r2SCAN gives IrRhYB<sub>2</sub> in I-4m2 an Y-4d N(E<sub>F</sub>) per eV per Y atom of 0.35, a Rh-4d N(E<sub>F</sub>) per eV per Rh atom of 0.19, an Ir-5d N(E<sub>F</sub>) per eV per Ir atom of 0.20 and a B-2p N(E<sub>F</sub>) per eV per B atom of 0.17.